Task: estimate the r²SCAN + T-matrix result for a substitutional palladium impurity at the silicon site in 4H-SiC (polytype 4H, Si h-site, defect charge -1, spin 2S = 3) (remark: not checked against measurements; the defect's scattering is probably a little low; a weak resonance can come from the cell's size; leaves out scattering by the defect's spin or reorientation).
Answer: frequency of resonant phonon scattering 3.9 THz

Task: estimate the PBEsol (partly with r²SCAN force constants) + T-matrix result for interstitial manganese in diamond (C) (q = +1) (remark: not checked against measurements; from a small supercell, whose images affect the defect strongly; rough, as a distortion around the defect is nearly unstable).
Answer: frequency of resonant phonon scattering 4.9 THz